We ran r2SCAN+rVV10 on CsHgSiTe<sub>3</sub> (P-1) and found that its net spin moment is 0.00 μ_B/atom.

We ran r²SCAN on Sr<sub>4</sub>MgRe<sub>2</sub>O<sub>12</sub> (R-3m) and found that its net spin moment is 0.00 μ_B/atom.

We ran r²SCAN on MgZnGa (P6<sub>3</sub>mc) and found that its net spin moment is 0.00 μ_B/atom.

We ran r²SCAN on ZrTi3H4 (Fmmm) (remark: the magnetic order is undecided) and found that its net spin moment is 0.01 μ_B/atom.

We ran r2SCAN+rVV10 on Sr<sub>3</sub>Mg<sub>5</sub>Hg<sub>6</sub>Te<sub>2</sub> (R-3m) and found that its net spin moment is 0.00 μ_B/atom.

We ran r²SCAN on Ba<sub>2</sub>Y<sub>3</sub>Si<sub>2</sub>O<sub>8</sub>F<sub>5</sub> (Pba2) and found that its net spin moment is 0.00 μ_B/atom.

We ran r²SCAN on V<sub>2</sub>IrB<sub>2</sub> (P4/mbm) (remark: the magnetic order is undecided) and found that its net spin moment is 0.13 μ_B/atom.

When Cu2ZrCl6 (R-3) is calculated with r2SCAN+rVV10, the net spin moment is 0.00 μ_B/atom.

When K<sub>3</sub>Ba<sub>3</sub>AsP<sub>2</sub> (P-62m) is calculated with r2SCAN+rVV10, the net spin moment is 0.00 μ_B/atom.

We ran r2SCAN+rVV10 on lanthanum sesquichloride (La<sub>2</sub>Cl<sub>3</sub>) (I4/mmm) (remark: the magnetic order is undecided) and found that its net spin moment is 0.15 μ_B/atom.

When KNaC<sub>6</sub>Cl (R3m) is calculated with r2SCAN+rVV10, the net spin moment is 0.00 μ_B/atom.

We ran r²SCAN on YIr<sub>3</sub>Ga<sub>2</sub> (P6/mmm) and found that its net spin moment is 0.00 μ_B/atom.

We ran r2SCAN+rVV10 on NaC<sub>8</sub> (R3m) and found that its net spin moment is 0.00 μ_B/atom.

When RbHf<sub>2</sub>N<sub>3</sub> (I4/mmm) is calculated with HSE, the net spin moment is 0.00 μ_B/atom.

When dibismuth tetroxide (BiO<sub>2</sub>) (C2/c) is calculated with r²SCAN, the net spin moment is 0.00 μ_B/atom.

We ran r2SCAN+rVV10 on AcAs (Fm-3m) and found that its net spin moment is 0.00 μ_B/atom.

When LiMg<sub>2</sub>Au (Fm-3m) is calculated with r²SCAN, the net spin moment is 0.00 μ_B/atom.

We ran r²SCAN on LiNbO3-type lithium metatantalate and found that its net spin moment is 0.00 μ_B/atom.

When K<sub>3</sub>SBr (Pm-3m) is calculated with r2SCAN+rVV10, the net spin moment is 0.00 μ_B/atom.

When NaBeN (P4/nmm) is calculated with r2SCAN+rVV10, the net spin moment is 0.00 μ_B/atom.

When Ba<sub>2</sub>CuBi (Fm-3m) is calculated with HSE, the net spin moment is 0.00 μ_B/atom.

We ran r2SCAN+rVV10 on potassium metathioborate (KBS<sub>2</sub>) (R-3c) and found that its net spin moment is 0.00 μ_B/atom.

We ran r²SCAN on AcGaO<sub>3</sub> (Pm-3m) and found that its net spin moment is 0.00 μ_B/atom.

We ran r2SCAN+rVV10 on Sn<sub>3</sub>PI<sub>3</sub> (R3m) and found that its net spin moment is 0.00 μ_B/atom.